First-principles data

According to PBEsol, Ba₂SrPbSe₄ [P2/m, #10] ((001) in-plane biaxial strain of +0.75%) has a ΔE vs. the undeformed cell of 0.707 meV atom⁻¹ and a half-trace of the in-plane stress tensor (compression negative) of 0.470 GPa.